With HSE06+BSE, we obtain for GaAl3N4 [R-3m, rhombohedral] (biaxially strained by -2% in the (0001) plane) a refractive index at λ = 589 nm from the Bethe–Salpeter equation of 2.329. Calculations on AlInO2 [I4mm, tetragonal] (-1% uniaxial strain parallel to [110]) with HSE06+BSE yield a refractive index at λ = 589 nm from the Bethe–Salpeter equation of 2.491. With HSE06+BSE, we obtain for pyrochlore Lu2Ge2O7 [Fd-3m] a refractive index at λ = 589 nm from the Bethe–Salpeter equation of 2.066. With HSE06+BSE, we obtain for Mg3SrO4 [Cmmm, orthorhombic] a refractive index at λ = 589 nm from the Bethe–Salpeter equation of 1.949. Calculations on Al3P2As [P3m1, trigonal] (at 2 GPa) with HSE06+BSE yield a refractive index at λ = 589 nm from the Bethe–Salpeter equation of 3.155. With HSE06+BSE, we obtain for AlB3N4 [P-4m2] (+3.6% biaxial strain in the (001) plane, other dimensions held) a refractive index at λ = 589 nm from the Bethe–Salpeter equation of 2.181. Calculations on Sc2InAlN4 [Pm, monoclinic] (biaxially strained by +1.5% in the (010) plane) with G0W0+BSE yield a refractive index at λ = 589 nm from the Bethe–Salpeter equation of 2.628. With HSE06+BSE, we obtain for YIn2AlN4 [I-4, tetragonal] (lattice parameters set to ScIn2AlN4 values) a refractive index at λ = 589 nm from the Bethe–Salpeter equation of 2.628. Calculations on Sr5MgO6 [C2/m, monoclinic] (biaxially strained by +2% in the (100) plane) with HSE06+BSE yield a refractive index at λ = 589 nm from the Bethe–Salpeter equation of 2.018. With HSE06+BSE, we obtain for SrCa3O4 [Pm-3m] a refractive index at λ = 589 nm from the Bethe–Salpeter equation of 2.018. Calculations on SrY2O4 [Fd-3m, cubic] with HSE06+BSE yield a refractive index at λ = 589 nm from the Bethe–Salpeter equation of 1.992. With G0W0+BSE, we obtain for ScInAlN3 [P3m1, trigonal] (biaxially strained by +2% in the (0001) plane) a refractive index at λ = 589 nm from the Bethe–Salpeter equation of 2.891. With HSE06+BSE, we obtain for Zn2SiO4 [Fd-3m] a refractive index at λ = 589 nm from the Bethe–Salpeter equation of 1.869. Measurements on Zn2SiO4 (willemite, R-3) find a refractive index of 1.691 (at 589 nm). Calculations on KGaO2 [P6_3/mmc, hexagonal] with HSE06+BSE yield a refractive index at λ = 589 nm from the Bethe–Salpeter equation of 1.976. Calculations on HfZrO4 [Pmmn, orthorhombic] (+2.25% [010]/[100] shear strain) with HSE06+BSE yield a refractive index at λ = 589 nm from the Bethe–Salpeter equation of 2.306. With HSE06+BSE, we obtain for BaSrAl2Ga2O8 [P-3] (+0.5% biaxial strain in the (0001) plane) a refractive index at λ = 589 nm from the Bethe–Salpeter equation of 1.855. With HSE06+BSE, we obtain for Al5BN6 [P31m, trigonal] (+2% uniaxial strain parallel to [0001]) a refractive index at λ = 589 nm from the Bethe–Salpeter equation of 2.170. With HSE06+BSE, we obtain for LuScO2S [P4mm, tetragonal] a refractive index at λ = 589 nm from the Bethe–Salpeter equation of 2.357. With G0W0+BSE, we obtain for Ruddlesden-Popper Ba2SnO4 [I4/mmm, tetragonal] (under uniaxial strain of +1% in the [001] direction, other dimensions fixed) a refractive index at λ = 589 nm from the Bethe–Salpeter equation of 2.081. With HSE06+BSE, we obtain for Ga2O3 [R-3] a refractive index at λ = 589 nm from the Bethe–Salpeter equation of 2.016. In experiments on Ga2O3 (C2/m), the refractive index is 1.92 (at 589 nm). With HSE06+BSE, we obtain for AlN [P4_2/mnm, tetragonal] (+1.5% uniaxial strain parallel to [110]) a refractive index at λ = 589 nm from the Bethe–Salpeter equation of 2.181. When unstrained AlN (P63mc) is measured, the refractive index is 2.2. With HSE06+BSE, we obtain for zinc-blende MgSe [F-43m] a refractive index at λ = 589 nm from the Bethe–Salpeter equation of 2.388. In the lab, MgSe (rock salt, Fm-3m) shows a refractive index of 2.44 (at 589 nm). With HSE06+BSE, we obtain for MgAs2O6 [P-31m, trigonal] (-1.6% uniaxial strain parallel to [11-20]) a refractive index at λ = 589 nm from the Bethe–Salpeter equation of 1.905. With HSE06+BSE, we obtain for InCdF2Cl [P4mm, tetragonal] a refractive index at λ = 589 nm from the Bethe–Salpeter equation of 2.264. Calculations on Li2InBS4 [I-4, tetragonal] with HSE06+BSE yield a refractive index at λ = 589 nm from the Bethe–Salpeter equation of 2.479. Calculations on CaMgO2 [Pmmn] (+2.4% biaxial strain in the (001) plane, other dimensions held) with HSE06+BSE yield a refractive index at λ = 589 nm from the Bethe–Salpeter equation of 1.967. Calculations on akimotoite (MgSiO3) [R-3] with HSE06+BSE yield a refractive index at λ = 589 nm from the Bethe–Salpeter equation of 1.772. Measurements on MgSiO3 (clinoenstatite) find a refractive index of 1.66 (at 589 nm, single listed index). With G0W0+BSE, we obtain for Sc2InN3 [P-3m1, trigonal] a refractive index at λ = 589 nm from the Bethe–Salpeter equation of 3.136. Calculations on AlGaN2 [Pmc21] with G0W0+BSE yield a refractive index at λ = 589 nm from the Bethe–Salpeter equation of 2.205. Calculations on GaAlO3 [R-3, rhombohedral] with HSE06+BSE yield a refractive index at λ = 589 nm from the Bethe–Salpeter equation of 1.950. Calculations on CsPb2F5 [I4/mmm, tetragonal] (-1.6% uniaxial strain parallel to [100]) with HSE06+BSE yield a refractive index at λ = 589 nm from the Bethe–Salpeter equation of 2.026. Calculations on MgGeO3 ilmenite (biaxially strained by +3% in the (10-10) plane) with HSE06+BSE yield a refractive index at λ = 589 nm from the Bethe–Salpeter equation of 1.943. Experimentally, unstrained MgGeO3 (phase not stated) has a refractive index of 1.755 (at 589 nm, middle principal value).